Calculated properties

When In on AlN(0001) is calculated with r²SCAN, the energy per unit interface area is 1.65 J/m². When tetragonal Cr$_5$B$_3$(112) deposited on orthorhombic TiSi(001) is calculated with r2SCAN+rVV10, the work per unit area to separate the interface into two free surfaces is 4.36 J/m², the d$_{min}$ (film–substrate) is 2.17 angstrom and the Φ(Cr$_5$B$_3$) − Φ(TiSi) is -0.05 eV. We ran r2SCAN+rVV10 on Ag(001) in contact with Mo$_2$C(110) and found that its reversible work per unit area to separate the interface into two free surfaces is 2.48 J/m², its W$_{ad}$ (capped at 2γ_metal) is 2.48 J/m², its equilibrium wetting angle θ$_{eq}$ is 23 ° and its interfacial separation is 1.85 angstrom. When cubic NdB$_6$(111) deposited on monoclinic Ni$_3$Sn$_4$(001) is calculated with r2SCAN+rVV10, the work per unit area to separate the interface into two free surfaces is 1.38 J/m², the d$_{min}$ (film–substrate) is 2.05 angstrom and the Φ(NdB$_6$) − Φ(Ni$_3$Sn$_4$) is -0.42 eV. When O as an interstitial at the interface of CoSi2(001) on Si0.5Ge0.5(001) (1.62×10¹⁴ per cm²) is calculated with r²SCAN (remark: the contact is strongly strained; an idealized interface; this method failed its lab check), the impurity segregation energy (interface minus bulk Si$_{0.5}$Ge$_{0.5}$) is -0.11 eV, the impurity segregation energy (interface minus bulk CoSi$_2$) is -1.35 eV and the ΔE for solute transfer (bulk Si$_{0.5}$Ge$_{0.5}$ → bulk CoSi$_2$) is 1.24 eV. We ran r2SCAN+rVV10 with HSE06 band edges on the tetragonal Zr$_3$GeO$_8$(101)/cubic Li$_2$Te(110) heterojunction and found that its VBO (Zr$_3$GeO$_8$ relative to Li$_2$Te) is -3.03 eV and its CBO (Zr$_3$GeO$_8$ relative to Li$_2$Te) is -0.24 eV. When Sn(100) in contact with AlF$_3$(01−12) is calculated with r2SCAN+rVV10 (remark: this method failed a lab check: a work of adhesion's change between two substrates), the reversible work per unit area to separate the interface into two free surfaces is 0.22 J/m², the W$_{ad}$ (capped at 2γ_metal) is 0.22 J/m² and the equilibrium wetting angle θ$_{eq}$ is 129 °. When the tetragonal Ga$_2$AsP(100) [zincblende (110)]/tetragonal CuAlSe$_2$(110) heterojunction is calculated with r2SCAN+rVV10 with dielectric-dependent hybrid r2SCAN band edges (remark: not checked against measurements), the VBO (Ga$_2$AsP relative to CuAlSe$_2$) is 0.45 eV and the CBO (Ga$_2$AsP relative to CuAlSe$_2$) is -0.27 eV. We ran HSE on the NiGe(010)/Ge(001) interface (remark: an idealized interface; the same calculation in r2SCAN failed its lab check) and found that its electron Schottky barrier height is 0.64 eV and its Φ$_{Bp}$ is 0.11 eV. We ran r2SCAN+rVV10 with HSE06 band edges on cubic Li(111) on rhombohedral YOF(0001) (remark: this method failed a lab check: a barrier's change between two metals on one substrate) and found that its electron Schottky barrier is 0.88 eV and its hole Schottky barrier is 5.78 eV. When Sb substituting for Ge or Si at the SiO$_2$/Si$_{0.5}$Ge$_{0.5}$(001) interface (0.81×10¹⁴ per cm²) is calculated with r²SCAN (remark: a nearly equal site gives another shift; includes band bending; an idealized interface; this method failed its lab check), the dopant-induced potential step at the SiO$_2$/Si$_{0.5}$Ge$_{0.5}$ interface (positive when SiO$_2$ bands rise relative to Si$_{0.5}$Ge$_{0.5}$) is -0.35 eV. We ran r2SCAN+rVV10 on rhombohedral Al$_2$O$_3$(01-12) deposited on cubic TaC(100) (remark: an idealized interface; this method failed its lab check) and found that its reciprocal of the relaxed-ion interface capacitance per unit area is -0.5 m²/F and its interface contribution to EOT (relaxed ions) is -0.2 angstrom.